{"formula": "TiMoNi", "sg": "Fmmm", "xc": "GGA-PBEsol", "average volume per atom [A^3/atom]": 14}
{"formula": "double perovskite Ba2ScNbO6", "sg": "Fm-3m", "case": "at 4 GPa", "xc": "PBE0", "calculated energy band gap [eV]": 5.0}